compound, symmetry, case, theory, remark, energy referenced to the calculation started from parallel spins [meV per Fe atom]
Zr2FeIr, P4/mmm, spins 120° spiral, LDA, doubtful, 18.49